First-principles data

compound & space group & system & experimental value & functional & result \\
\hline
CuSe2 & R-3m & - & CuSe2 (phase not stated): formation enthalpy = -10.3 kcal/mol, or -0.149 eV/atom (298 K) & r2SCAN & formation energy from the elements -0.11 eV atom⁻¹ \\
HgSeO₂F & P-1 & - & - & HSE06 & calculated smallest direct gap 4.43 eV \\
Cs2TlSbI6 & R-3 & - & - & r2SCAN+rVV10 & cell volume per atom 47.2 Å^3/atom \\
ScInOCl$_{2}$ & Cmcm & - & - & r2SCAN+rVV10 & cell volume per atom 22.8 Å^3/atom \\
Ba$_{3}$Pb$_{5}$S$_{8}$ & R$\bar{3}$m & - & - & r2SCAN & formation energy from the elements -1.31 eV atom⁻¹ \\
Na$_{4}$Al$_{3}$BS$_{8}$ & P$\bar{4}$ & - & - & r2SCAN+rVV10 & formation energy from the elements -1.25 eV atom⁻¹ \\
chalcopyrite magnesium germanium diphosphide & - & - & MgGeP2 (sphalerite, F-43m): band gap = 2.0 eV & HSE06 & calculated smallest direct gap 2.10 eV \\
MgWB$_{4}$ & Immm & - & - & r2SCAN & formation energy from the elements -0.29 eV atom⁻¹ \\
LaNi$_{2}$Al$_{4}$Si & Immm & - & - & PBEsol & calculated density 4.99 g/cm³; total DOS at the Fermi energy 0.33 per eV per atom \\
WS2 & P-6m2 & - & WS2 (P63/mmc): density = 7.51 g/cm³ & r2SCAN+D4 & calculated density 6.91 g/cm³; E$_{hull}$ (compound itself excluded from the hull) 22 meV atom⁻¹ \\
CaMgPd2 & Fm-3m & - & - & r2SCAN & calculated density 6.18 g/cm³; E$_{hull}$ (compound itself excluded from the hull) 73 meV atom⁻¹; cohesion energy 3.62 eV atom⁻¹; total DOS at the Fermi energy 0.37 per eV per atom \\
InPbPSe & P3m1 & - & - & rev-vdW-DF2 & formation energy from the elements -0.21 eV atom⁻¹ \\
Cs3AuO & P63/mmc & - & - & DD-r2SCANH with spin-orbit coupling & DD-r2SCANH minimum direct gap minus fundamental gap 0.00 eV \\
2H-molybdenum(IV) selenide & P6$_{3}$/mmc & - & formation enthalpy = -234.4 kJ/mol (298 K, fluorine combustion calorimetry) & r2SCAN+rVV10 & formation energy from the elements -0.75 eV atom⁻¹ \\
MgSn3Te4 & I4/mmm & - & - & vdW-DF3-opt2 & formation energy from the elements -0.42 eV atom⁻¹ \\
K$_{3}$NpO$_{4}$(OH)$_{2}$ & Pccn & - & - & r2SCAN & calculated smallest direct gap 1.64 eV \\
Th$_{3}$Ni$_{3}$Sb$_{4}$ & I$\bar{4}$3d & element: Sb & - & r2SCAN+rVV10, harmonic & lowest zone-centre optical mode frequency calculated with r2SCAN (negative if imaginary) 79 cm-1; highest optical phonon frequency at the Gamma point calculated with r2SCAN without LO/TO splitting 200 cm-1; min. cell-doubling phonon freq. (r2SCAN, imaginary as negative) 57 cm-1; r2SCAN imaginary soft-mode frequency (most negative value, 0 if none) 0 cm-1; maximum phonon frequency (r2SCAN) 200 cm-1; r2SCAN phonon frequency averaged over all modes 131 cm-1 \\
CsTl$_{2}$VO$_{4}$ & I$\bar{4}$2m & - & - & HSE06 & calculated smallest direct gap 1.80 eV \\
BaCaNCl & R$\bar{3}$m & spin polarisation off & - & r2SCAN+rVV10 & calculated smallest direct gap 1.05 eV \\
Nb$_{2}$CAs MAX phase & - & - & - & r2SCAN+rVV10 & cell volume per atom 14.3 Å^3/atom \\
Re$_{2}$PtC & P$\bar{6}$m2 & - & - & r2SCAN & formation energy from the elements 0.05 eV atom⁻¹ \\
Hf$_{2}$Ni$_{2}$Bi$_{3}$ & R3m & - & - & r2SCAN & cell volume per atom 24.3 Å^3/atom \\
KScSeS & R$\bar{3}$m & - & - & r2SCAN+rVV10 & formation energy from the elements -1.97 eV atom⁻¹ \\
Rb$_{2}$Cr$_{3}$Se$_{4}$ & Cm & - & - & r2SCAN+rVV10, averaged at 300 K & avg. m$_{h}$* 1.28 m₀ \\